A neutral In vacancy (12-fold site) in tetragonal ZrIrIn5 [P4/mmm] (supercell of 28 atoms) was studied in HSEsol, where its density of states within about 0.4 eV of the Fermi level equals 0.318 states/eV per atom.
Within r²SCAN, a neutral Nb vacancy (next to 6 N) in hexagonal ordered Ta0.5Nb1.5CN [P-6m2] (supercell of 32 atoms) is found to have a density of states within about 0.4 eV of the Fermi level of 0.369 states/eV per atom.
Within r2SCAN+SOC, the neutral B interstitial in tetragonal Cu9Zn2Ge [P4/mmm] (supercell of 48 atoms) is found to have a density of states within about 0.4 eV of the Fermi level of 0.251 states/eV per atom.
Within r²SCAN, monoclinic ordered Ba0.5Sr0.5IrRh2In4 [P2/m] is found to have a density of states within about 0.4 eV of the Fermi level of 0.506 states/eV per atom and an energy of mixing from BaIrRh2In4 and SrIrRh2In4 in the R-3m structure of 1.403 meV/atom.
Within OFR2, a substitutional Sb impurity at the Ge site (site 2 of 3) in monoclinic Ge5Te6 [C2/m] (substituted fraction x = 1/15) is found to have a density of states within about 0.4 eV of the Fermi level of 0.446 states/eV per atom.
Within BEEF-vdW, tetragonal ZrMn2Pd9 [P4/mmm] is found to have a density of states within about 0.4 eV of the Fermi level of 0.694 states/eV per atom, a spin polarisation near the Fermi level of 2.62 % and a largest spin moment on one atom of 3.885 μB.
A substitutional Fe impurity at the Pd site in trigonal PdTe2 (palladium ditelluride) [P-3m1] (substituted fraction x = 1/9) was studied in r2SCAN+rVV10, where its density of states within about 0.4 eV of the Fermi level equals 0.428 states/eV per atom.
Mn substituting for Ti in TiCoSi [P-62m] (11.1% Mn) was studied in PBEsol, where its density of states within about 0.4 eV of the Fermi level equals 0.736 states/eV per atom, its spin polarisation near the Fermi level equals -2.14 %, its net spin moment of the cell equals 2.458 μB and its largest spin moment on one atom equals 2.328 μB.
A neutral N antisite on the Hf site in hexagonal HfMoN2 [P-6m2] (supercell of 32 atoms) was studied in r²SCAN, where its density of states within about 0.4 eV of the Fermi level equals 0.470 states/eV per atom.
Within r²SCAN, orthorhombic Zr3Ni4Si3Ge [Imm2] is found to have a density of states within about 0.4 eV of the Fermi level of 0.376 states/eV per atom and an energy of mixing from Zr3Ni4Ge4 and Zr3Ni4Si4 in the Immm structure of -13.13 meV/atom.
La2IrPt3Ga4 [C222] was studied in r2SCAN+SOC, where its density of states within about 0.4 eV of the Fermi level equals 0.516 states/eV per atom.
Within PBEsol, Ni2CuAl [I4/mmm] is found to have a density of states within about 0.4 eV of the Fermi level of 0.406 states/eV per atom.
tetragonal Ti3MoRu2 [P4/mmm] was studied in MS0, where its density of states within about 0.4 eV of the Fermi level equals 0.651 states/eV per atom.
Within PBEsol, a substitutional Ga impurity at the Co site (site 2 of 2) in C14 Laves phase TaCo2 (12.5% Ga-doped) is found to have a density of states within about 0.4 eV of the Fermi level of 1.323 states/eV per atom, a net spin moment of the cell of 0.001 μB and a largest spin moment on one atom of 0.000 μB.
Within HSE06, Mo substituting for V (next to 12 V and 2 Zn) in V8Zn [I4/mmm] (1 in 24) (remark: doubtful: the cells may differ in a second way, such as a distortion that only some of them made, so their differences needn't come from the stated change) is found to have a density of states within about 0.4 eV of the Fermi level of 0.786 states/eV per atom.
A substitutional Ta impurity at the Ti site in cubic Ti6Ir7Al16 [Fm-3m] (substituted fraction x = 1/6) was studied in PBEsol, where its density of states within about 0.4 eV of the Fermi level equals 0.454 states/eV per atom.
A substitutional Zr impurity at the Hf site (9-fold site) in monoclinic Hf3CuGa3 [C2/m] (substituted fraction x = 1/18) was studied in r2SCAN+SOC, where its density of states within about 0.4 eV of the Fermi level equals 0.531 states/eV per atom.
monoclinic Zr2C (dizirconium carbide) [C2/m] was studied in r2SCAN-L, where its density of states within about 0.4 eV of the Fermi level equals 0.593 states/eV per atom.
A substitutional Sn impurity at the Rh site in A15 Nb3Rh (substituted fraction x = 1/8) was studied in r²SCAN, where its density of states within about 0.4 eV of the Fermi level equals 0.852 states/eV per atom.
A substitutional Cr impurity at the vanadium site in a sheet of HfVS2Se2 (substituted fraction x = 1/6) was studied in HSE06, where its density of states within about 0.4 eV of the Fermi level equals 0.123 states/eV per atom, its spin polarisation near the Fermi level equals 27.19 %, its net spin moment of the cell equals 7.471 μB and its largest spin moment on one atom equals 3.000 μB.
TiPtPd [Pnma] was studied in r2SCAN+SOC, where its density of states within about 0.4 eV of the Fermi level equals 0.588 states/eV per atom.
monoclinic ZrSeTe [Cm] was studied in rVV10, where its density of states within about 0.4 eV of the Fermi level equals 0.270 states/eV per atom.
monoclinic CaYAl2Si2 [C2/m] was studied in r2SCAN+SOC, where its density of states within about 0.4 eV of the Fermi level equals 0.366 states/eV per atom.
Within HSE06, a substitutional Mn impurity at the Ru site in tetragonal Ta5Ru [P4/mmm] (substituted fraction x = 1/4) is found to have a density of states within about 0.4 eV of the Fermi level of 0.600 states/eV per atom.